ordered W0.5Mo0.5O3 (P4/mmm, #123)
functional: SevenNet-0 (machine-learned potential)
bulk modulus K: 215 GPa

CaBi2SnO6 (R-3)
functional: HSE06
calculated direct gap Eg,dir: 3.887 eV

Ti2ZrMoC4 (C2/m, #12)
functional: MACE-MPA-0 (machine-learned potential)
bulk modulus K: 278 GPa

W6RhPt (P4/mmm, #123), -2% biaxial strain in the (001) plane
functional: r2SCAN
DOS within ~0.2 eV of EF: 0.831 states/eV per atom
strain energy per atom: 11.20 meV atom⁻¹
mean in-plane normal stress in the tension-positive convention: -6.074 GPa

B2 PtHf (Pm-3m, #221)
functional: PBE
calculated density: 16.84 g/cc
nearest-neighbor distance averaged over all atoms: 2.881 angstrom
lattice parameter along the a axis: 3.327 angstrom
mean distance between the hafnium site and the 10 closest atoms: 2.970 angstrom
expt.: a = 3.362 Å (CsCl type)

ordered W0.5Mo0.5S2, two-dimensional crystal
functional: GFN1-xTB (tight binding)
average electron effective mass: 0.49 m_0

ordered Ga0.75Al0.25As (Pmm2, #25), +3% uniaxial strain along [100]
functional: GFN1-xTB (tight binding)
volume per atom: 23.7 Å^3/atom

ordered Na0.5Li0.5NbO3 (R3, #146)
functional: revTPSS
calculated bandgap energy: 3.22 eV

4H-silicon carbide (P63mc, #186), started as P63mc (form 1)
functional: GFN1-xTB (tight binding)
calculated direct gap Eg,dir: 3.118 eV
expt.: SiC (cubic, F-43m): smallest direct gap 6.0 eV (300 K)

beta-diniobium nitride (P-31m, #162)
functional: PBEsol
DOS within ~0.2 eV of EF: 0.388 states/eV per atom

beta-Li2TiO3 (C2/c), +2% biaxial strain in the (100) plane, other dimensions held
functional: PBEsol
remark: doubtful
orientationally averaged effective hole mass (harmonic average): 1.221 m_0

ordered Ge1.5Si1.5N4 (Imm2, #44)
functional: PBEsol
first-shell Ge bond distance (max.): 2.001 angstrom